First-principles data

Within vdW-DF-cx, AlB2-type HfB2 [P6/mmm] is found to have an elastic constant C33 of 462 GPa, an elastic constant C44 of 269 GPa and an elastic constant C66 of 269 GPa.